Calculated properties

beta-Ga2O3 [C2/m], Fe on Ga's site next to interstitial Li, charge +1, spin 5/2, on the Ga site with 6 O at a mean 2.00 Å, about C1 symmetry, nucleus: Li with 4 O at 1.74 to 2.23 Å and 3 Ga at 2.31 to 2.60 Å, part of the defect, 3.68 Å from the atom with the most spin by DD-PBE0 on HSE06 geometries => isotropic hyperfine constant a(⁷Li) 0.88 MHz, dipolar HFCC A_dip of ⁷Li (A∥ = A_iso + 2A_dip) 0.67 MHz, e²qQ/h for ⁷Li -0.42 MHz, Voronoi spin population of the atom 0.006 electrons